DFT results

Crystal & Case & Functional & Widest angle at hafnium between two Hf–O bonds [deg] \\
\hline
gaseous HfCl(OH)3⁺ & doublet, cation of: chlorotrihydroxohafnium & ωB97X-D3(BJ) & 117 \\